## monoclinic ZrO2, O–Cl complex (O_i–Cl_O), charge -2, spin 1/2, on the O site with 3 Zr at a mean 2.09 Å, about C1 symmetry, nucleus: Zr with 6 O at 2.11 to 2.28 Å and 1 Cl at 2.48 Å, with the most spin
PBEsol on HSE06 geometries results
remark: hardly checked against measurements for such a metal; much of the isotropic part may be the PAW potential's error; the isotropic part is numerically unsure by about 3 MHz; the orbital term is left out, and may be large; the isotropic part lacks core polarization
a_iso(⁹¹Zr): 41.0 MHz